## α-Si3N4 (P31c), Sr on Si's site, on the 6c site with 4 N neighbours at a mean 1.74 Å
DD-RSH-CAM results
remark: this charge state isn't settled
r$_{min}$(Sr–N), charge state q = +4: 2.44 Å
magnitude of the Sr displacement from its lattice site for defect charge +4: 2.03 Å
r$_{min}$(Sr–N), charge state q = +3: 2.46 Å
magnitude of the Sr displacement from its lattice site for defect charge +3: 2.07 Å
r$_{min}$(Sr–N), charge state q = +1: 2.44 Å
magnitude of the Sr displacement from its lattice site for defect charge +1: 2.27 Å